Simulation summary

PdIrTe6 [R-3] by r²SCAN+rVV10 → volume per atom 25.3 Å3/atom